Computed values

compound, system, theory, remark, C_Q(¹⁷O) [MHz]
amorphous InGaZnO₄ generated with a cooling rate of 3 K/ps, "O atom (bonded to 2 In and 2 Zn; 3.25 Å from the defect) at an O vacancy holding one H (charge -1; as H on metal; the missing O was bonded to 2 In, 1 Ga and 1 Zn; nearest metals Zn at 1.7 Å, Ga at 1.7 Å, In at 2.0 Å, In at 2.3 Å and Zn at 3.2 Å)", LAK on r2SCAN geometries, "such values missed their lab check; a learned potential made the glass; it may ionize in a larger cell; metals trap two of the electrons, and in HSE06 such forms are almost never as stable as charge +1", 2.78
In-Ga-O in the amorphous phase (In:Ga at. ratio 1:1), "O atom (bonded to 3 In and 1 Ga; 3.41 Å from the defect) at an O vacancy (charge 0; the missing O was bonded to 3 In and 1 Ga; nearest metals Ga at 1.7 Å, In at 2.0 Å, In at 2.5 Å, In at 2.7 Å and In at 3.2 Å)", LAK on r2SCAN geometries, such values missed their lab check; a learned potential made the glass; it may ionize in a larger cell, 2.05